DFT results

When aluminum niobate (Pnc2) (biaxially strained by -2.25% in the (100) plane, cell otherwise fixed) is calculated with DFT-PBEsol, the strain energy E_s is 16.47 meV/atom and the mean in-plane normal stress in the tension-positive convention is -11.97 GPa.

When 3C-silicon carbide (biaxially strained by +1% in the (001) plane, cell otherwise fixed) is calculated with SCAN, the strain energy E_s is 3.558 meV/atom and the mean in-plane normal stress in the tension-positive convention is 5.257 GPa.

When aluminum diboride (P6/mmm) (biaxially strained by +2.25% in the (10-10) plane, cell otherwise fixed) is calculated with PET-OMAD-S (machine-learned potential), the strain energy E_s is 11.89 meV/atom and the mean in-plane normal stress in the tension-positive convention is 9.313 GPa.

When WMo3S8 (Pmm2) (strained +5.4% in shear between [100] and [010]) is calculated with PET-OMat-S+D3(BJ) (machine-learned potential), the strain energy E_s is 1.813 meV/atom and the shear stress σ_s is 0.533 GPa.

We ran CHGNet 0.3.0 (machine-learned potential) on WCo3PtNi3 (P-4m2) (uniaxial ε_[110] = +2%, ε_⊥ = 0) and found that its strain energy E_s is 4.077 meV/atom and its σ (uniaxial, tension positive) is 5.325 GPa.

When iron digermanide (Fmmm) (strained +4.5% in shear between [100] and [001]) is calculated with DFT-PBE (remark: doubtful), the strain energy E_s is 5.449 meV/atom.

We ran SevenNet-l3i5 (machine-learned potential) on Mn3Ni3Sn2 (Amm2) (biaxially strained by +2.4% in the (001) plane, cell otherwise fixed) and found that its strain energy E_s is 13.28 meV/atom and its mean in-plane normal stress in the tension-positive convention is 6.077 GPa.

When zinc-blende CdSe (F-43m) (+1% uniaxial strain along [110]) is calculated with MACE-MPA-0 (machine-learned potential), the strain energy E_s is 0.326 meV/atom and the σ (uniaxial, tension positive) is 0.344 GPa.